Simulation summary

NbWSe₂Te₂ (P3m1), Br-for-Te substitution (Br_{Te}) (site 1 of 4), substitution level 1/12 by DFT (PBE) (remark: doubtful: the average over energy may be far from the value at the Fermi level itself, and can even change the other way) => electronic DOS in a window of about ±0.4 eV centered on the Fermi energy 0.485 states/eV per atom
Pd₂Ga₉Pb (P1), intermediate pair configuration by DFT (PBEsol) (remark: doubtful) => electronic DOS in a window of about ±0.4 eV centered on the Fermi energy 0.295 states/eV per atom